formula & symmetry & case & theory & remark & result \\
\hline
dissociation of adsorbed CH$_3$CH$_2$I into adsorbed C$_2$H$_5$ and I on Cl-precovered Ru(0001) (5.9 Cl atoms per nm²) & - & 1.02 nm² of surface per periodic cell & RPBE//rev-vdW-DF2 & any barrier to entering the layer is left out & energy of the transition state relative to the gas-phase reactant 1.14 eV \\
NbSi$_2$ & P6$_2$22 & substitutional W on the Si site (W$_\text{Si}$), chemical potentials bounded by the elemental phases or spontaneous vacancy formation, competing compounds not considered & PBEsol on r²SCAN geometries & not checked against measurements & solution energy (Nb-rich, W from bulk W) 1.85 eV; solution energy (Si-rich, W from bulk W) 2.84 eV \\
single Pd atom adsorbed at the B step edge (triangular microfacet) of Ir(111) & - & - & RPBE & the same calculation in r2SCAN+rVV10 missed its lab check on metal adatoms & adsorption energy at the step's foot, from the free atom (negative if bound) -3.488 eV \\
a 5-atom Pd cluster on bare RuO2(110) & - & lowest flat-lying form & GGA-PBEsol & the slab's magnetism may be an artefact & shortest Pd-Pd distance within the cluster 2.51 Å; shortest distance to a surface O atom 2.05 Å; net Bader charge on the cluster 1.05 e; net Hirshfeld spin moment on the cluster 0.0 μB; adhesion energy against the free cluster frozen in this shape (positive if bound) 8.30 eV \\
rearranged form of fluorinated α-Al2O3(1-102), with terminal F and bridging F, after replacing 0.8 O per nm² by 2 F each & - & removal of one surface atom as AlF3(g), 1.22 nm² cell & RPBE//r²SCAN+rVV10 & not checked against measurements; a rebuilt layer, which a real surface needn't reach; an upper bound & removal energy (at the easiest site found, with any ligands taken from the surface) 2.16 eV \\
gas-phase dissociative ionization e⁻ + GaMe(NHtBu) → Ga(NHtBu) + CH3⁺ + 2 e⁻ & - & - & CCSD(T)//ωB97X-D3(BJ) & not checked against measurements & thermochemical threshold energy at 0 K 10.90 eV \\
fluorinated monoclinic HfO$_2$(001) with 7.6 × 10¹⁴ bridging F atoms/cm² & - & Si atom (bonded to 4 H) of intact adsorbed SiH4, adsorption density 0.95 nm⁻² & r²SCAN ΔSCF on r²SCAN+rVV10 geometries & not checked against measurements; one of several forms of this termination; the surface is metastable, as it has a lower form & core-level Si 2p3/2 binding-energy shift (relative to Si bonded to 4 H in gaseous SiH4) -0.27 eV; initial-state part of the Si 2p3/2 shift (relative to Si bonded to 4 H in gaseous SiH4) 1.05 eV; final-state (screening) part of the Si 2p3/2 shift (relative to Si bonded to 4 H in gaseous SiH4) -1.32 eV \\
freestanding (111) film of orthorhombic TiO$_2$ (brookite, space group Pbca) with a thickness of 4 cation layers & - & H$_2$O adsorbed on both surfaces at 4 per 74 Å² each, indexed to lattice parameters 9.2, 5.4 and 5.1 Å & one-shot HSE06 on r²SCAN+rVV10 orbitals and geometries & not checked against measurements; sensitive to the arrangement of H; the k-mesh can miss a band edge & ionisation energy (mean of both faces) 7.45 eV \\
ordered Hf$_{0.5}$Zr$_{0.5}$O$_2$ & Pc & substitutional Ti on the Hf site next to H in an interstitial position (Ti$_\text{Hf}$–H$_\text{i}$), polar orthorhombic phase, Hf and Zr in alternate (001) planes, charge -3, spin 1, about C1 symmetry, nucleus: Zr with 7 O at 2.07 to 2.34 Å, 3.4 Å from the atom with the most spin & HSE & not checked against measurements & quadrupole coupling eQVzz/h of ⁹¹Zr 21.0 MHz; field-gradient asymmetry η 0.85 \\
second transition structure in the aqueous cleavage of the silicon-silicon bond of Si(SiH$_3$)(OH)$_2$-SiH$_3$ (a cluster model of silicon) by HF & - & 2 further explicit waters, etchant at 1 mol/L, associative path; at this point: Si-Si breaks and 2 H transfers & ωB97M-V/SMD//B3LYP-D4 & - & Si-Si Wiberg bond order (bond to the leaving group) 0.10; intrinsic atomic orbital charge on the central Si 1.54 e; intrinsic atomic orbital charge on the leaving Si -0.28 e \\
a 2-atom Zn cluster on TiN(111), with a full layer of O in the places of the next N & - & unreacted with the surface & GGA-PBEsol & the same calculation in r2SCAN+rVV10 missed its lab check; an idealized termination & energy of the heaped or upright form less the flat-lying form 0.23 eV \\
non-crystalline SiO$_2$ with 4.1 surface OH per nm² & - & reaction O-Si(OMe)3* + H2O → O-Si(OH)(OMe)2* + MeOH (co-reactant's ligand exchange; following O-H* + Si(OMe)4 → O-Si(OMe)3* + MeOH; the grafted Si is bonded to one O of the surface), cell cross-section 1.45 nm² parallel to the surface & transition-state theory on rev-vdW-DF2//r²SCAN+rVV10 & r2SCAN+rVV10 missed its lab check on barriers; a higher saddle may lie on the way; one patch of a glass that a learned potential made & log10 of the rate of crossing the barrier in s⁻¹ (from the gas at 1 Torr, per free site, 100 °C) -6.1; log10 of the rate of crossing the barrier in s⁻¹ (from the gas at 1 Torr, per free site, 200 °C) -4.6; log10 of the rate of crossing the barrier in s⁻¹ (from the gas at 1 Torr, per free site, 300 °C) -3.7; log10 of the rate of crossing the barrier in s⁻¹ (from the gas at 1 Torr, per free site, 400 °C) -3.0; log10 of the rate constant of crossing the barrier in s⁻¹ (from the adsorbed state, 100 °C) -1.1; log10 of the rate constant of crossing the barrier in s⁻¹ (from the adsorbed state, 200 °C) 1.4 \\